Simulation summary

[PET-OMat-S (machine-learned potential)] Sr2IrNi2 in No. 71: K_0 = 60 GPa
[r2SCANh+SOC] Hf2CN4 in No. 164: computed band gap = 3.47 eV
[PBEsol+D3] KLi2P in No. 59 (remark: doubtful): directional harmonic mean hole mass ⟨1/m_h*⟩⁻¹ = 0.516 m0
[rev-vdW-DF2] ordered In2Sb0.5As2.5 in No. 44 (remark: doubtful: the gap is so narrow that the bands may be crossed or inverted): computed band gap = 0.12 eV
[DFT (PBEsol)] ordered Cs2S0.5Se0.5 in No. 166 (remark: doubtful): directional harmonic mean hole mass ⟨1/m_h*⟩⁻¹ = 1.907 m0
[optB86b-vdW] Ir4CuAl3 in No. 123: atomic volume = 13.5 A^3/atom
[hybrid DFT (HSE06)] KAg3HfSe4 in No. 215: electron band mass = 0.30 m0
[hybrid DFT (HSE06)] Cu3Au-type Pt3Sn, (001)-plane biaxial strain: -1% (remark: without LO-TO splitting): highest-frequency Γ mode without LO–TO splitting = 181 cm⁻¹
[hybrid DFT (HSE06)] NaK2P in No. 225: computed minimum direct energy gap = 0.966 eV
[DFT (PBEsol)] MgZn4Se3Te2 in Cm, -1% biaxial strain in the (001) plane: lowest ω_opt(Γ) (< 0 if imaginary) = 45.14 cm⁻¹
[DFT (PBEsol)] YNiHgSi2 in I-4m2: N(E) within ~0.2 eV of E_F = 0.243 states/eV per atom, VRH shear modulus G = 54.63 GPa, E_Hill = 142.5 GPa, elastic stiffness constant C11 = 178.3 GPa, elastic stiffness constant C12 = 76.01 GPa, elastic stiffness constant C13 = 95.38 GPa
[DFT (r2SCAN)] ZrSi2-type hafnium digermanide: enthalpy of formation = -0.48 eV atom⁻¹